Task: estimate the mBEEF result for CuAu5 [P2/m].
Answer: DOS near EF (about ±0.4 eV) 0.288 states/eV per atom

Q: What does PBEsol give for Bi substituting for Sn (BiSn) in ζ′-Au5Sn (1 out of 4)?
A: The energy of substitution is 0.67 eV.

Task: estimate the LDA result for a neutral Si vacancy (VSi) (site 10 of 12) in Si6C [R3m, no. 160] (42-atom simulation cell).
Answer: DOS near EF (about ±0.4 eV) 0.194 states/eV per atom

Task: estimate the PBEsol result for the (001) surface of Ag3Te2 [P-421m] (5.1 Å film).
Answer: surface energy per unit area 0.31 J/m2

Q: What does MACE-MPA-0 (machine-learned potential) give for Ir substituting for In (IrIn) in CuAu-ordered CuInS2 (1 out of 8)?
A: The energy of substitution is 2.08 eV.

Q: What does r2SCAN give for Sn substituting for Sb (SnSb) (site 1 of 2) in In5AlP4Sb2 [P3m1, no. 156] (1 out of 6)?
A: The energy of substitution is 0.61 eV.

Task: estimate the mTASK result for Mg2CdS2Se [Cmc21].
Answer: hole effective mass (harmonic mean over directions) 0.935 m₀ and median optical transition energy 9.085 eV

Q: What does LDA give for Cl substituting for Se (ClSe) (site 1 of 2) in 3R-NbSe2 (1 out of 32) (remark: doubtful: the cells may differ in a second way, such as a distortion that only some of them made, so their differences needn't come from the stated change)?
A: The DOS near EF (about ±0.4 eV) is 0.674 states/eV per atom.